harmonic transition-state theory on RPBE//rev-vdW-DF2 predicts that the reaction Ru(Me-amd)(CO)* → Ru(CO)* + Me-amd* on Ru/Si-terminated CsCl-type RuSi(110) (Me-amd: N,N'-dimethylacetamidinate) has a log10 of the forward rate constant in s⁻¹ (200 °C) of 4.6, a log10 of the forward rate constant in s⁻¹ (300 °C) of 6.0, a log10 of the forward rate constant in s⁻¹ (400 °C) of 7.0 and a log10 of the backward rate constant in s⁻¹ (300 °C, per site at unit coverages) of 9.1.
harmonic transition-state theory on RPBE//rev-vdW-DF2 predicts that the reaction cyclo[CH2CHCHCHCHCH]* → C6H6* + H* on Mo/N-terminated β-Mo2N(001) has a log10 of the forward rate constant in s⁻¹ (200 °C) of 11.0, a log10 of the forward rate constant in s⁻¹ (300 °C) of 11.3, a log10 of the forward rate constant in s⁻¹ (400 °C) of 11.6 and a log10 of the backward rate constant in s⁻¹ (300 °C, per site at unit coverages) of 4.3.
harmonic transition-state theory on r²SCAN+rVV10//rev-vdW-DF2 predicts that BH₂OC(CH₃)(CHC(CH₃)(O))* → acac* + BH₂* on Ni(111) (acac: acetylacetonate) (remark: the same calculation in rev-vdW-DF2 missed its lab check on barriers) has a log10 of the forward rate constant in s⁻¹ (200 °C) of 4.7, a log10 of the forward rate constant in s⁻¹ (300 °C) of 6.2, a log10 of the forward rate constant in s⁻¹ (400 °C) of 7.3, a log10 of the backward rate constant in s⁻¹ (300 °C, per site at unit coverages) of 8.2 and a log10 of the reaction probability per collision from the gas (300 °C) of 0.0.
harmonic transition-state theory on RPBE//rev-vdW-DF2 predicts that the surface reaction SiClF₃_ads → SiF₃_ads + Cl_ads on tetragonal MoSi₂(110) terminated by both Mo and Si atoms (remark: the reactant is unbound in this method, so this means little) has a log10 of the forward rate constant in s⁻¹ (200 °C) of 6.7, a log10 of the forward rate constant in s⁻¹ (300 °C) of 7.7 and a log10 of the forward rate constant in s⁻¹ (400 °C) of 8.4.
harmonic transition-state theory on r²SCAN+rVV10//rev-vdW-DF2 predicts that the reaction Si2H6* + I* → SiH3SiH2* + HI* on Si-terminated ZrSi2(021) (axes c < a < b) (remark: the same calculation in rev-vdW-DF2 missed its lab check on barriers; a pose with a barely broken bond is lower; the path may rise further; only an estimate, as no saddle converged) has a log10 of the forward rate constant in s⁻¹ (200 °C, per site at unit coverages) of 0.2, a log10 of the forward rate constant in s⁻¹ (300 °C, per site at unit coverages) of 2.3 and a log10 of the forward rate constant in s⁻¹ (400 °C, per site at unit coverages) of 3.8.
harmonic transition-state theory on RPBE//rev-vdW-DF2 gives the reaction Al(C2H5)Cl2* → AlCl2* + C2H5* on Al/Ir-terminated IrAl(110) (remark: an earlier saddle may be higher) a log10 of the forward rate constant in s⁻¹ (200 °C) of 9.6, a log10 of the forward rate constant in s⁻¹ (300 °C) of 10.1, a log10 of the forward rate constant in s⁻¹ (400 °C) of 10.4, a log10 of the backward rate constant in s⁻¹ (300 °C, per site at unit coverages) of 7.1 and a log10 of the reaction probability per collision from the gas (300 °C) of -0.5.
harmonic transition-state theory on r²SCAN+rVV10//rev-vdW-DF2 predicts that *CH₃CH₂OH → *CH₃CH₂O + *H on CO*-precovered Rh(111), 9.9 CO* nm⁻² (1.01 nm² cell) (remark: the same calculation in rev-vdW-DF2 missed its lab check on clean surfaces' barriers; the slab's lower magnetic state isn't used) has a log10 of the forward rate constant in s⁻¹ (200 °C) of -0.1, a log10 of the forward rate constant in s⁻¹ (300 °C) of 2.2, a log10 of the forward rate constant in s⁻¹ (400 °C) of 3.9, a log10 of the backward rate constant in s⁻¹ (300 °C, per site at unit coverages) of 4.8 and a log10 of the reaction probability per collision from the gas (300 °C, if the layer doesn't block it) of -6.8.
harmonic transition-state theory on optB88-vdW//rev-vdW-DF2 gives Me-amd* + SiH₂* formation from SiH₂N(C(CH₃)(NCH₃))(CH₃)* on a (111)-oriented Ir surface (Me-amd: N,N'-dimethylacetamidinate) (remark: the same calculation in rev-vdW-DF2 missed its lab check on barriers) a log10 of the forward rate constant in s⁻¹ (200 °C) of 3.6, a log10 of the forward rate constant in s⁻¹ (300 °C) of 5.3, a log10 of the forward rate constant in s⁻¹ (400 °C) of 6.6 and a log10 of the backward rate constant in s⁻¹ (300 °C, per site at unit coverages) of 1.2.
harmonic transition-state theory on rev-vdW-DF2 gives the reaction Ta(NH2)Cl5* + H* → Ta(NH2)Cl4* + HCl* on N-terminated ε-TaN(10-11) (remark: this method missed its lab check on barriers; only an estimate, as no saddle converged; a reactant or product has no intact minimum) a log10 of the forward rate constant in s⁻¹ (200 °C, per site at unit coverages) of -23.8, a log10 of the forward rate constant in s⁻¹ (300 °C, per site at unit coverages) of -17.2 and a log10 of the forward rate constant in s⁻¹ (400 °C, per site at unit coverages) of -12.6.
harmonic transition-state theory on RPBE//rev-vdW-DF2 predicts that the RuH₂(PF₃)₄* + H* → RuH(PF₃)₄* + H₂* step on the (0001) surface of Ru (remark: an adsorbed state has a lower form, perhaps behind a barrier; only an estimate, as no saddle converged) has a log10 of the forward rate constant in s⁻¹ (200 °C, per site at unit coverages) of 6.2, a log10 of the forward rate constant in s⁻¹ (300 °C, per site at unit coverages) of 7.3 and a log10 of the forward rate constant in s⁻¹ (400 °C, per site at unit coverages) of 8.0.
harmonic transition-state theory on rev-vdW-DF2 predicts that HCHO(a) → HCO(a) + H(a) on the Mo(111) facet (remark: this method missed its lab check on barriers) has a log10 of the forward rate constant in s⁻¹ (200 °C) of 8.8, a log10 of the forward rate constant in s⁻¹ (300 °C) of 9.6, a log10 of the forward rate constant in s⁻¹ (400 °C) of 10.2, a log10 of the backward rate constant in s⁻¹ (300 °C, per site at unit coverages) of 8.3 and a log10 of the reaction probability per collision from the gas (300 °C) of 0.0.
harmonic transition-state theory on optB88-vdW//rev-vdW-DF2 predicts that the surface reaction CH₃NH₂_ads → CH₃_ads + NH₂_ads over W(110) (remark: the same calculation in rev-vdW-DF2 missed its lab check on barriers; only an estimate, as no saddle converged) has a log10 of the forward rate constant in s⁻¹ (200 °C) of -0.2, a log10 of the forward rate constant in s⁻¹ (300 °C) of 1.9, a log10 of the forward rate constant in s⁻¹ (400 °C) of 3.4, a log10 of the backward rate constant in s⁻¹ (300 °C, per site at unit coverages) of -8.8 and a log10 of the reaction probability per collision from the gas (300 °C) of -3.1.
harmonic transition-state theory on rev-vdW-DF2 predicts that SiICH₂CHCH₂(ads) → SiCH₂CHCH₂(ads) + I(ads) on Si-terminated PtSi(011) (axes b < a < c) (remark: this method missed its lab check on barriers) has a log10 of the forward rate constant in s⁻¹ (200 °C) of 8.6, a log10 of the forward rate constant in s⁻¹ (300 °C) of 9.3, a log10 of the forward rate constant in s⁻¹ (400 °C) of 9.8 and a log10 of the backward rate constant in s⁻¹ (300 °C, per site at unit coverages) of 7.0.
harmonic transition-state theory on rev-vdW-DF2 predicts that the reaction cyclo[CH2CH2CH2CH2CH2]* → cyclo[CH2CH2CH2CH2CH]* + H* on Al-terminated RuAl(100) (remark: this method missed its lab check on barriers) has a log10 of the forward rate constant in s⁻¹ (200 °C) of 0.1, a log10 of the forward rate constant in s⁻¹ (300 °C) of 2.1, a log10 of the forward rate constant in s⁻¹ (400 °C) of 3.5, a log10 of the backward rate constant in s⁻¹ (300 °C, per site at unit coverages) of 2.3 and a log10 of the reaction probability per collision from the gas (300 °C) of -10.1.
harmonic transition-state theory on RPBE//rev-vdW-DF2 predicts that the reaction Al(EtCp)(CH3)* → Al(EtCp)* + CH3* on Al/Co-terminated CoAl(110) (remark: a much lower path may exist) has a log10 of the forward rate constant in s⁻¹ (200 °C) of -6.1, a log10 of the forward rate constant in s⁻¹ (300 °C) of -3.0, a log10 of the forward rate constant in s⁻¹ (400 °C) of -0.9 and a log10 of the backward rate constant in s⁻¹ (300 °C, per site at unit coverages) of -7.9.
harmonic transition-state theory on optB88-vdW//rev-vdW-DF2 gives the elementary step CH₃O* + * → CH₃* + O* on θ-CuAl₂(001) with Al termination (remark: the same calculation in rev-vdW-DF2 missed its lab check on barriers) a log10 of the forward rate constant in s⁻¹ (200 °C) of 3.7, a log10 of the forward rate constant in s⁻¹ (300 °C) of 5.5, a log10 of the forward rate constant in s⁻¹ (400 °C) of 6.8 and a log10 of the backward rate constant in s⁻¹ (300 °C, per site at unit coverages) of -9.3.